Computed values

r2SCAN meta-GGA run on Zn on Al sites at the (211) twin boundary in θ-CuAl2, one solute per 0.74 nm² of GB, occupying the most loosely packed Al site (remark: not checked against measurements) finished: energy change on moving the solute from a substitutional site in bulk CuAl2 to the segregation site = -0.12 eV